Formula; Space group; System; Functional; Result; lab value
monoclinic CoGePdSi; Pm; -; MACE-MPA-0 (machine-learned potential); "shear modulus (Hill average) 61.07 GPa; Young's modulus (Hill average) 161.8 GPa; highest zone-centre vibration of the computed cell 345.6 cm⁻¹"; -
orthorhombic sodium silver gold arsenide (NaAgAuAs); Amm2; 1/1 SL; PBE; mean distance from Ag to its 15 nearest neighbours 3.265 Å; -
zincblende Si0.5Ge0.5; -; 1/1 SL; GFN1-xTB (tight binding); calculated band gap 0.34 eV; Si0.5Ge0.5 (alloy, amorphous): optical gap = 1.45 eV (film, hydrogenated a-Si,Ge:H, about 50 at.% Ge, glow discharge, Tauc plot)
W2S3Se; P3m1; -; PBE+D3(BJ); "density 8.353 g/cm³; mean distance to the nearest neighbour 2.430 Å; lattice constant a 3.184 Å; lattice constant c 12.29 Å; mean distance from W to its 6 nearest neighbours 2.440 Å"; -